Relaxed structures from a DFT study of the ligand transfer F* + AlCl(CH3)2 → CH3* + AlFCl(CH3), which hands CH3 to the added Zr atom (originally bonded to 6 F) on β-ZrF4(100) with one added ZrF4 unit

They can include metastable forms and reference structures, such as a clean host or a free molecule. Learned potentials proposed many of the starting structures, and made any amorphous part.

A slab (AlC2ClF132H6Zr33), relaxed in r2SCAN+rVV10 with the first 54 atoms held:
175
Lattice="12.5928 0 0 3.1541 12.1914 0 0 0 32.5" pbc="T T F"
F 8.293 0.229 6.013
F 3.203 1.425 6
F 3.574 6.325 6.014
F 11.076 7.521 6
F 10.513 4.226 6.604
F 6.764 6.041 6.618
F 5.794 10.322 6.604
F 14.638 12.137 6.617
F 1.495 4.386 6.896
F 9.369 10.482 6.896
F 5.878 0.895 7.079
F 13.751 6.991 7.079
F 4.005 3.724 7.285
F 11.879 9.819 7.285
Zr 4.113 1.719 7.613
Zr 2.83 5.574 7.57
Zr 11.987 7.815 7.613
Zr 10.704 11.67 7.57
F 10.845 2.102 8.087
F 6.126 8.197 8.088
F 8.74 5.354 8.188
F 4.021 11.45 8.188
F 11.486 5.972 8.32
F 6.767 12.068 8.32
F 4.787 5.819 8.4
F 12.66 11.915 8.4
Zr 11.532 0.152 8.48
Zr 10.416 4.125 8.471
Zr 6.812 6.248 8.48
Zr 5.697 10.221 8.471
F 7.436 0.999 9.049
F 2.662 2.151 9
F 2.717 7.094 9.049
F 10.536 8.247 9.001
F 0.376 1.393 9.327
F 5.309 2.244 9.284
F 8.855 3.015 9.265
F 12.305 3.808 9.312
F 6.688 4.335 9.289
F 8.249 7.488 9.327
F 13.182 8.34 9.285
F 4.135 9.111 9.265
F 7.586 9.904 9.312
F 14.561 10.431 9.289
F 2.225 4.56 9.396
F 10.1 10.656 9.396
F 10.72 0.757 10.428
Zr 7.088 2.545 10.386
Zr 1.327 2.974 10.4
F 10.132 5.055 10.414
F 6.001 6.853 10.428
Zr 2.369 8.641 10.386
Zr 9.201 9.069 10.4
F 5.413 11.15 10.414
F 14.064 7.054 11.429
F 9.708 7.298 11.448
F 11.016 9.424 11.416
F 6.191 0.981 11.457
F 1.843 1.196 11.456
F 8.639 1.626 11.485
F 3.097 3.366 11.493
F 5.616 3.498 11.548
F 8.035 4.031 11.466
F 3.925 7.739 11.509
F 3.321 10.14 11.475
F 8.667 10.733 11.539
F 12.288 2.458 11.563
F 13.413 4.636 11.561
F 7.551 8.555 11.556
F 13.518 9.58 11.571
F 12.231 0.1 12.349
Zr 9.381 5.385 12.331
F 7.487 6.172 12.315
Zr 10.609 1.468 12.364
F 10.299 3.483 12.365
Zr 5.891 7.559 12.371
F 5.584 9.597 12.419
Zr 4.672 11.488 12.351
F 5.086 5.702 12.817
F 11.389 5.68 12.775
F 6.678 11.811 12.771
F 13.009 11.782 12.772
F 10.595 11.336 12.956
Zr 12.15 9.928 13.119
F 4.632 1.794 13.198
Zr 4.304 3.807 13.175
F 2.685 5.184 13.223
Zr 13.392 5.996 13.178
F 12.444 7.892 13.173
Zr 8.697 12.09 13.173
F 2.215 7.455 13.836
F 9.363 6.74 13.93
F 10.452 9.035 13.885
F 1.497 0.611 13.992
F 9.29 1.799 13.969
F 2.616 2.799 13.972
F 6.276 3.622 14.033
F 13.053 4.037 14.046
F 8.664 4.336 14.017
F 4.636 7.949 14.044
F 7.131 7.904 14.041
F 8.36 10.2 14.035
F 6.916 1.203 14.076
F 11.8 1.851 14.081
F 3.869 10.405 14.067
F 13.97 9.76 14.162
F 11.859 10.894 15.049
Zr 0.976 2.312 15.131
Zr 7.853 2.754 15.149
F 4.196 4.431 15.132
F 12.853 6.28 15.116
Zr 8.887 8.394 15.098
Zr 3.053 8.795 15.113
F 4.884 0.218 15.154
F 10.703 7.619 15.871
F 9.632 3.154 16.125
F 3.534 6.911 16.067
F 0.197 0.695 16.231
F 2.653 1.43 16.222
F 1.926 3.816 16.23
F 14.056 8.194 16.244
F 7.314 9.175 16.217
F 8.28 0.955 16.265
F 6.105 2.293 16.29
F 9.709 9.963 16.257
F 7.473 4.357 16.434
F 8.311 6.893 16.4
F 15.057 10.42 16.423
F 12.174 3.089 16.493
F 4.641 9.162 16.476
F 12.158 9.403 17.019
Zr 11.188 11.193 16.983
Zr 4.54 1.188 17.059
Zr 3.356 5.11 17.051
F 5.424 5.509 17.144
Zr 12.38 7.249 17.149
F 6.839 11.478 17.225
F 11.469 5.433 17.336
F 14.074 5.926 17.36
F 6.292 0.007 17.452
F 4.06 3.17 17.474
F 13.086 11.76 17.646
Zr 6.084 9.7 17.889
Zr 15.163 11.821 17.892
Zr 10.717 3.485 17.986
Zr 7.321 5.804 17.968
F 6.264 7.633 18.033
F 4.51 11.239 18.007
F 9.174 4.887 18.229
F 10.595 7.799 18.325
F 11.769 1.529 18.458
F 9.334 2.312 18.608
F 7.987 9.671 18.717
F 13.068 7.701 18.846
F 10.683 10.365 18.791
F 4.405 1.071 18.935
F 3.5 5.355 18.907
F 8.403 7.09 19.24
F 6.7 4.804 19.428
F 11.582 3.971 19.59
F 14.939 10.981 19.554
F 5.451 9.524 19.652
Zr 9.585 8.754 19.835
F 9.478 10.536 20.939
F 10.889 8.12 21.019
H 6.399 11.516 21.097
Cl 7.84 8.408 21.717
H 4.106 0.603 21.948
C 6.916 11.759 22.028
Al 8.39 10.557 22.394
H 6.171 11.729 22.828
H 10.309 9.748 23.868
C 9.482 10.452 23.986
H 9.912 11.423 24.246
H 8.901 10.123 24.852

A slab (AlC2ClF132H6Zr33), relaxed in r2SCAN+rVV10 with the first 54 atoms held:
175
Lattice="12.5928 0 0 3.1541 12.1914 0 0 0 32.5" pbc="T T F"
F 8.293 0.229 6.013
F 3.203 1.425 6
F 3.574 6.325 6.014
F 11.076 7.521 6
F 10.513 4.226 6.604
F 6.764 6.041 6.618
F 5.794 10.322 6.604
F 14.638 12.137 6.618
F 1.495 4.386 6.896
F 9.369 10.482 6.896
F 5.878 0.895 7.079
F 13.751 6.991 7.079
F 4.005 3.724 7.285
F 11.879 9.819 7.285
Zr 4.113 1.719 7.613
Zr 2.83 5.574 7.57
Zr 11.987 7.815 7.613
Zr 10.704 11.67 7.57
F 10.845 2.102 8.087
F 6.126 8.197 8.088
F 8.74 5.354 8.188
F 4.021 11.45 8.188
F 11.486 5.972 8.32
F 6.767 12.068 8.32
F 4.787 5.819 8.4
F 12.66 11.915 8.4
Zr 11.532 0.152 8.48
Zr 10.416 4.125 8.471
Zr 6.812 6.248 8.48
Zr 5.697 10.221 8.471
F 7.436 0.999 9.049
F 2.662 2.151 9
F 2.717 7.094 9.049
F 10.536 8.247 9.001
F 0.376 1.393 9.327
F 5.309 2.244 9.284
F 8.855 3.015 9.265
F 12.305 3.808 9.312
F 6.688 4.335 9.289
F 8.249 7.488 9.327
F 13.182 8.34 9.285
F 4.135 9.111 9.265
F 7.586 9.904 9.312
F 14.561 10.431 9.289
F 2.225 4.56 9.396
F 10.1 10.656 9.396
F 10.72 0.757 10.428
Zr 7.088 2.545 10.386
Zr 1.327 2.974 10.4
F 10.132 5.055 10.414
F 6.001 6.853 10.428
Zr 2.369 8.641 10.386
Zr 9.201 9.069 10.4
F 5.413 11.15 10.414
F 14.052 7.05 11.422
F 11.023 9.443 11.402
F 6.18 0.98 11.456
F 1.847 1.198 11.461
F 8.637 1.623 11.482
F 3.099 3.373 11.493
F 8.038 4.027 11.463
F 9.719 7.303 11.459
F 3.92 7.731 11.499
F 3.323 10.137 11.475
F 8.676 10.736 11.541
F 12.291 2.455 11.568
F 5.618 3.485 11.56
F 13.415 4.63 11.571
F 7.559 8.552 11.558
F 13.516 9.582 11.564
F 12.231 0.096 12.349
Zr 9.382 5.384 12.326
F 7.491 6.169 12.297
Zr 10.614 1.467 12.367
F 10.302 3.482 12.36
Zr 5.885 7.557 12.368
F 5.593 9.594 12.399
Zr 4.674 11.486 12.355
F 5.087 5.694 12.813
F 11.385 5.678 12.788
F 6.681 11.811 12.786
F 13.001 11.784 12.774
F 10.598 11.341 12.99
Zr 12.151 9.925 13.108
F 4.619 1.793 13.226
Zr 4.294 3.807 13.18
F 2.689 5.198 13.239
Zr 13.393 5.996 13.18
F 12.428 7.891 13.168
Zr 8.701 12.099 13.173
F 2.191 7.486 13.806
F 10.425 9.024 13.827
F 1.491 0.602 14.009
F 6.921 1.245 14.039
F 9.293 1.804 13.961
F 2.59 2.809 13.962
F 6.271 3.641 14.046
F 8.656 4.336 14.002
F 9.345 6.719 13.953
F 4.625 7.946 14.02
F 7.139 7.878 14.028
F 8.356 10.198 14.015
F 11.806 1.831 14.097
F 13.049 4.047 14.072
F 13.966 9.772 14.135
F 3.894 10.391 14.051
Zr 7.851 2.765 15.138
F 4.195 4.393 15.145
F 12.878 6.298 15.121
Zr 8.898 8.409 15.061
Zr 3.029 8.806 15.11
F 11.854 10.817 15.083
F 4.965 0.207 15.179
Zr 0.974 2.304 15.158
F 10.712 7.629 15.818
F 3.448 6.846 15.966
F 9.633 3.164 16.08
F 7.185 9.254 16.051
F 8.291 0.919 16.223
F 2.743 1.437 16.188
F 0.302 0.711 16.342
F 6.148 2.312 16.312
F 1.936 3.785 16.275
F 14.036 8.243 16.276
F 9.681 9.963 16.259
F 15.111 10.498 16.31
F 7.492 4.407 16.432
F 12.164 3.077 16.487
F 8.258 7.051 16.491
F 4.643 8.97 16.461
Zr 3.361 5.116 17.044
Zr 11.2 11.183 17.005
Zr 4.582 1.214 17.074
F 5.439 5.608 17.093
Zr 12.367 7.214 17.145
F 12.082 9.364 17.122
F 11.485 5.378 17.28
F 6.916 11.489 17.253
F 14.083 5.918 17.368
F 6.336 0.026 17.499
F 4.113 3.202 17.499
Zr 6.136 9.685 17.737
F 13.058 11.692 17.682
F 4.559 11.02 17.757
Zr 10.642 3.484 17.957
Zr 7.306 5.827 17.99
Zr 15.212 11.773 17.96
F 9.193 5.04 18.191
F 6.2 7.687 18.199
F 11.354 1.473 18.27
F 10.543 7.64 18.251
F 8.064 9.514 18.427
F 9.081 2.545 18.58
F 4.42 1.097 18.948
F 3.56 5.44 18.886
F 12.993 7.601 18.879
F 10.598 10.364 18.889
F 14.828 10.251 19.013
F 6.664 4.769 19.392
F 8.305 7.078 19.437
F 11.559 3.885 19.559
F 5.772 10.008 19.732
Zr 9.584 8.704 19.755
Cl 0.76 0.412 20.027
F 10.865 8.135 21.004
F 8.453 9.496 21.064
H 3.111 9.253 21.19
Al 5.075 10.908 21.19
H 3.96 0.236 21.305
C 3.775 9.691 21.938
C 6.503 11.892 22.035
H 4.274 8.866 22.457
H 7.166 11.22 22.586
H 2.964 0.439 22.745
H 3.142 10.191 22.676

A slab (AlC2ClF132H6Zr33), relaxed in r2SCAN+rVV10 with the first 54 atoms held:
175
Lattice="12.5928 0 0 3.1541 12.1914 0 0 0 32.5" pbc="T T F"
F 8.293 0.229 6.013
F 3.203 1.425 6
F 3.574 6.325 6.014
F 11.076 7.521 6
F 10.513 4.226 6.604
F 6.764 6.041 6.618
F 5.794 10.322 6.604
F 14.638 12.137 6.618
F 1.495 4.386 6.896
F 9.369 10.482 6.896
F 5.878 0.895 7.079
F 13.751 6.991 7.079
F 4.005 3.724 7.285
F 11.879 9.819 7.285
Zr 4.113 1.719 7.613
Zr 2.83 5.574 7.57
Zr 11.987 7.815 7.613
Zr 10.704 11.67 7.57
F 10.845 2.102 8.087
F 6.126 8.197 8.088
F 8.74 5.354 8.188
F 4.021 11.45 8.188
F 11.486 5.972 8.32
F 6.767 12.068 8.32
F 4.787 5.819 8.4
F 12.66 11.915 8.4
Zr 11.532 0.152 8.48
Zr 10.416 4.125 8.471
Zr 6.812 6.248 8.48
Zr 5.697 10.221 8.471
F 7.436 0.999 9.049
F 2.662 2.151 9
F 2.717 7.094 9.049
F 10.536 8.247 9.001
F 0.376 1.393 9.327
F 5.309 2.244 9.284
F 8.855 3.015 9.265
F 12.305 3.808 9.312
F 6.688 4.335 9.289
F 8.249 7.488 9.327
F 13.182 8.34 9.285
F 4.135 9.111 9.265
F 7.586 9.904 9.312
F 14.561 10.431 9.289
F 2.225 4.56 9.396
F 10.1 10.656 9.396
F 10.72 0.757 10.428
Zr 7.088 2.545 10.386
Zr 1.327 2.974 10.4
F 10.132 5.055 10.414
F 6.001 6.853 10.428
Zr 2.369 8.641 10.386
Zr 9.201 9.069 10.4
F 5.413 11.15 10.414
F 14.055 7.062 11.437
F 11.026 9.437 11.406
F 6.201 0.97 11.45
F 1.84 1.197 11.455
F 8.641 1.628 11.488
F 3.093 3.359 11.505
F 8.038 4.031 11.465
F 13.406 4.643 11.547
F 9.711 7.302 11.459
F 3.922 7.738 11.502
F 3.321 10.144 11.46
F 8.678 10.728 11.55
F 12.285 2.461 11.563
F 5.623 3.495 11.556
F 7.549 8.558 11.552
F 13.516 9.577 11.577
F 12.229 0.101 12.341
Zr 9.381 5.384 12.335
F 7.491 6.174 12.308
Zr 4.669 11.487 12.346
Zr 10.61 1.466 12.368
F 10.299 3.484 12.378
Zr 5.888 7.561 12.368
F 5.582 9.597 12.416
F 5.091 5.698 12.796
F 11.388 5.681 12.78
F 6.678 11.81 12.764
F 13.002 11.78 12.786
F 10.598 11.34 12.993
Zr 12.145 9.92 13.122
F 4.634 1.794 13.169
Zr 4.307 3.814 13.181
F 2.685 5.178 13.197
Zr 13.395 5.989 13.175
F 12.441 7.892 13.207
Zr 8.694 12.094 13.168
F 10.397 9.028 13.817
F 2.216 7.438 13.854
F 1.504 0.621 13.988
F 9.286 1.797 13.976
F 2.669 2.8 14.032
F 13.081 4 14.013
F 8.64 4.324 14.014
F 9.35 6.715 13.959
F 4.621 7.937 14.023
F 7.138 7.899 14.032
F 3.84 10.415 14.026
F 6.909 1.218 14.072
F 11.801 1.835 14.085
F 6.25 3.621 14.068
F 13.983 9.772 14.144
F 8.345 10.222 14.059
F 4.87 0.245 15.148
Zr 0.983 2.305 15.138
F 4.196 4.536 15.122
F 12.864 6.222 15.109
Zr 8.886 8.402 15.093
Zr 3.048 8.81 15.111
F 11.86 10.807 15.095
Zr 7.85 2.748 15.157
F 10.762 7.669 15.8
F 9.621 3.145 16.132
F 3.556 7.003 16.136
F 0.193 0.675 16.241
F 1.935 3.826 16.241
F 13.978 8.218 16.185
F 7.255 9.168 16.173
F 8.29 0.911 16.251
F 2.63 1.414 16.253
F 6.139 2.269 16.318
F 4.757 9.331 16.264
F 9.709 9.957 16.269
F 7.474 4.377 16.442
F 12.175 3.083 16.459
F 8.358 6.934 16.459
F 15.074 10.394 16.459
Zr 11.186 11.184 17.018
Zr 4.53 1.176 17.051
Zr 3.369 5.132 17.052
Zr 12.37 7.226 17.135
F 5.436 5.557 17.201
F 12.125 9.405 17.177
F 6.825 11.445 17.201
F 11.491 5.389 17.269
F 14.105 5.955 17.345
F 4.095 3.171 17.399
F 9.44 12.19 17.461
F 13.096 11.741 17.657
Zr 6.059 9.672 17.847
Zr 15.188 11.812 17.92
Zr 10.734 3.474 17.976
Zr 7.357 5.792 17.996
F 6.352 7.652 18.092
F 4.552 11.297 18.094
F 9.213 4.918 18.224
F 10.554 7.664 18.234
F 11.76 1.551 18.403
F 8.065 9.567 18.478
F 9.321 2.343 18.613
F 4.354 1.061 18.922
F 3.471 5.212 18.925
F 13.019 7.621 18.862
Cl 3.737 8.63 18.924
F 10.594 10.41 18.897
F 6.747 4.733 19.416
F 8.377 7.038 19.423
F 11.602 3.988 19.57
F 14.879 11.318 19.702
Zr 9.577 8.723 19.75
F 6.027 9.942 19.885
H 5.926 6.736 20.761
F 10.982 8.269 20.917
Al 4.807 9.066 20.955
F 8.475 9.355 21.16
C 5.571 7.394 21.555
H 4.029 11.398 21.694
H 4.824 6.82 22.113
C 3.924 10.376 22.065
H 6.41 7.571 22.234
H 2.853 10.182 22.164
H 4.351 10.347 23.072

A slab (CF131H3Zr33), relaxed in r2SCAN+rVV10 with the first 54 atoms held:
168
Lattice="12.5928 0 0 3.1541 12.1914 0 0 0 32.5" pbc="T T F"
F 8.293 0.229 6.013
F 3.203 1.425 6
F 3.574 6.325 6.014
F 11.076 7.521 6
F 10.513 4.226 6.604
F 6.764 6.041 6.618
F 5.794 10.322 6.604
F 14.638 12.137 6.618
F 1.495 4.386 6.896
F 9.369 10.482 6.896
F 5.878 0.895 7.079
F 13.751 6.991 7.079
F 4.005 3.724 7.285
F 11.879 9.819 7.285
Zr 4.113 1.719 7.613
Zr 2.83 5.574 7.57
Zr 11.987 7.815 7.613
Zr 10.704 11.67 7.57
F 10.845 2.102 8.087
F 6.126 8.197 8.088
F 8.74 5.354 8.188
F 4.021 11.45 8.188
F 11.486 5.972 8.32
F 6.767 12.068 8.32
F 4.787 5.819 8.4
F 12.66 11.915 8.4
Zr 11.532 0.152 8.48
Zr 10.416 4.125 8.471
Zr 6.812 6.248 8.48
Zr 5.697 10.221 8.471
F 7.436 0.999 9.049
F 2.662 2.151 9
F 2.717 7.094 9.049
F 10.536 8.247 9.001
F 0.376 1.393 9.327
F 5.309 2.244 9.284
F 8.855 3.015 9.265
F 12.305 3.808 9.312
F 6.688 4.335 9.289
F 8.249 7.488 9.327
F 13.182 8.34 9.285
F 4.135 9.111 9.265
F 7.586 9.904 9.312
F 14.561 10.431 9.289
F 2.225 4.56 9.396
F 10.1 10.656 9.396
F 10.72 0.757 10.428
Zr 7.088 2.545 10.386
Zr 1.327 2.974 10.4
F 10.132 5.055 10.414
F 6.001 6.853 10.428
Zr 2.369 8.641 10.386
Zr 9.201 9.069 10.4
F 5.413 11.15 10.414
F 6.18 0.967 11.443
F 14.057 7.051 11.428
F 10.995 9.453 11.441
F 1.847 1.196 11.459
F 8.635 1.639 11.484
F 3.117 3.37 11.454
F 8.033 4.052 11.455
F 9.71 7.298 11.451
F 3.926 7.738 11.503
F 13.505 9.582 11.547
F 3.319 10.136 11.478
F 12.292 2.449 11.578
F 5.626 3.48 11.555
F 13.409 4.622 11.568
F 7.563 8.549 11.566
F 8.676 10.73 11.553
F 12.224 0.088 12.35
Zr 9.383 5.391 12.328
Zr 4.67 11.481 12.346
Zr 10.609 1.467 12.366
F 10.305 3.488 12.37
F 7.487 6.186 12.357
Zr 5.893 7.559 12.378
F 5.588 9.586 12.392
F 12.979 11.791 12.741
F 5.074 5.696 12.78
F 11.385 5.696 12.755
F 6.675 11.792 12.788
Zr 12.169 9.928 13.137
F 10.582 11.324 13.074
F 4.592 1.795 13.206
Zr 4.286 3.811 13.152
F 2.678 5.19 13.192
Zr 13.381 5.993 13.183
F 12.462 7.903 13.176
Zr 8.694 12.095 13.166
F 2.204 7.428 13.836
F 2.549 2.833 13.885
F 10.462 8.991 13.884
F 1.489 0.604 13.988
F 6.902 1.298 13.965
F 9.296 1.806 13.963
F 6.236 3.68 14.039
F 8.648 4.344 13.997
F 9.377 6.733 13.96
F 4.621 7.917 14.022
F 11.803 1.793 14.112
F 13.015 4.041 14.067
F 7.127 7.945 14.091
F 14.082 9.789 14.051
F 8.358 10.181 14.06
F 3.933 10.397 14.062
F 4.956 0.203 15.14
Zr 0.987 2.303 15.111
Zr 7.824 2.775 15.115
F 4.136 4.427 15.12
F 12.818 6.295 15.105
Zr 8.927 8.406 15.101
Zr 3.032 8.795 15.081
F 11.996 10.719 15.071
F 2.784 1.508 16.043
F 10.664 7.64 15.986
F 9.6 3.161 16.099
F 3.453 6.939 16.076
F 8.186 0.957 16.174
F 13.933 8.285 16.174
F 6.085 2.31 16.264
F 1.9 3.781 16.263
F 9.752 9.987 16.27
F 0.456 0.66 16.381
F 7.445 4.368 16.413
F 8.229 6.915 16.383
F 4.681 9.126 16.36
F 7.427 9.23 16.389
F 15.176 10.396 16.419
F 12.133 2.991 16.456
Zr 4.539 1.189 17.033
Zr 3.349 5.106 17.033
Zr 11.212 11.255 17.033
F 5.403 5.598 17.067
F 6.641 11.508 17.056
F 11.51 5.366 17.244
Zr 12.389 7.237 17.206
F 13.264 11.898 17.184
F 14.072 5.912 17.309
F 12.027 9.392 17.309
F 9.34 12.16 17.44
F 4.088 3.19 17.492
Zr 6.07 9.721 17.794
Zr 10.702 3.472 17.939
Zr 7.284 5.806 17.946
Zr 15.142 11.817 17.89
F 6.148 7.704 18.133
F 9.164 4.899 18.192
F 4.416 10.884 18.32
F 11.771 1.521 18.476
F 9.319 2.308 18.566
F 10.73 7.446 18.553
F 13.239 7.647 18.843
F 4.19 1.002 18.874
F 3.519 5.408 18.881
F 11.305 11.325 18.905
F 8.274 7.034 19.248
F 6.635 4.711 19.326
F 6.964 9.974 19.42
F 11.576 3.989 19.537
F 14.652 11.022 19.512
Zr 9.959 7.701 20.493
F 11.482 8.702 20.988
H 9.455 5.116 21.404
F 8.624 8.708 21.381
H 11.191 5.456 21.561
C 10.19 5.879 21.681
H 10.042 6.129 22.736
